{"compound": "AgCaSrAs", "space_group": "F-43m, #216", "method": "AM05", "Hill-averaged shear modulus GH [GPa]": 25.29, "Hill-averaged Young's modulus [GPa]": 63.52, "stiffness matrix element C11 [GPa]": 88.70, "stiffness matrix element C12 [GPa]": 20.77, "stiffness matrix element C44 [GPa]": 20.72, "Hill-averaged Poisson ratio": 0.256}
{"compound": "VAlO₄", "space_group": "F-43m, #216", "system": "external pressure of 1.5 GPa", "method": "G0W0+BSE", "binding energy of the lowest zero-momentum exciton [eV]": 2.833, "lowest dipole-allowed exciton energy [eV]": 4.284, "refractive index at 589 nm including excitonic effects": 1.599}
{"compound": "Ga₆InP₇", "space_group": "Imm2, #44", "system": "(001) biaxial strain, ε = +2.4%", "method": "DFT (PBEsol)", "remark": "doubtful", "relative permittivity εr (electronic contribution, averaged over directions)": 11.12, "mean long-wavelength refractive index": 3.335}
{"compound": "In₂ScYN₄", "space_group": "I-4m2, #119", "system": "(001) biaxial strain, ε = +1.5%", "method": "WC", "calculated Eg [eV]": 1.1}